Simulation summary

DFT-PBEsol predicts that a (010) slab of orthorhombic AlAu₄ in Cmmm (4.9 Å thick film) has a surface energy of 1.1 J/m^2.

DFT (r2SCAN) gives a (100) slab of tetragonal ZnNiCoTi in I4̄m2 (7.7 Å thick film) a surface energy of 2.4 J/m^2.

DFT-PBEsol gives the (110) surface of YRuRhSn in F-43m (6.9 Å film) a surface energy of 1.5 J/m^2.

hybrid DFT (HSE06) predicts that a (010) slab of orthorhombic BiAsS₃ in Pnma (3.8 Å thick film) (remark: doubtful: it includes the strain energy of another functional's geometry) has a surface energy of 0.0 J/m^2.

r2SCAN+SOC predicts that a (001) slab of orthorhombic TaTiB₃ in Cmcm (10.7 Å thick film) (remark: doubtful: it includes the strain energy of another functional's geometry) has a surface energy of 3.8 J/m^2.

r2SCAN+SOC gives the (110) surface of Ti3TaRu2 in P4/mmm (6.5 Å film) a surface energy of 2.6 J/m^2.

PBEsol+D3(BJ) gives a (112̄0) slab of rhombohedral Hg₃MgTe₄ in R3m (4.6 Å thick film) (remark: doubtful: it includes the strain energy of another functional's geometry) a surface energy of 0.5 J/m^2.

mBEEF predicts that a (110) slab of tetragonal PdTaTiHf in P4mm (9.1 Å thick film) (remark: doubtful: it includes the strain energy of another functional's geometry) has a surface energy of 2.0 J/m^2.

DFT (r2SCAN) predicts that a (100) slab of tetragonal Co₂YBGe in I4mm (7.4 Å thick film) has a surface energy of 2.1 J/m^2.

hybrid DFT (HSE06) gives a (112̄0) slab of rhombohedral Ga₄PdRh₂Y in R3̄m (4.2 Å thick film) (remark: doubtful: it includes the strain energy of another functional's geometry) a surface energy of 1.4 J/m^2.

MACE-MPA-0 (machine-learned potential) gives a (001) slab of orthorhombic NaP in P2₁2₁2₁ (5.0 Å thick film) a surface energy of 0.4 J/m^2.

vdW-DF predicts that a (001) slab of cubic IrBaGe in P2₁3 (10.1 Å thick film) (remark: doubtful: it includes the strain energy of another functional's geometry) has a surface energy of 1.0 J/m^2.

DFT-PBEsol gives a (112̄0) slab of rhombohedral Zn₄KP₃ in R3̄m (4.0 Å thick film) a surface energy of 0.5 J/m^2.

DFT-PBEsol gives a (0001) slab of rhombohedral RhIr₂Sc₄ in R3̄m (21.9 Å thick film) a surface energy of 1.2 J/m^2.

PET-OMat-S (machine-learned potential) gives a (110) slab of cubic CaNaP in F4̄3m (19.0 Å thick film) a surface energy of 0.5 J/m^2.

DFT (LDA) gives a (100) slab of tetragonal W₄Ta in I4/m (14.2 Å thick film) (remark: doubtful: it includes the strain energy of another functional's geometry) a surface energy of 4.2 J/m^2.